According to DFT-r2SCAN, Bi4CuFe3Te4 (space group Pm) (remark: not the ground state) has a ⟨dNN⟩ for Bi of 2.692 Å.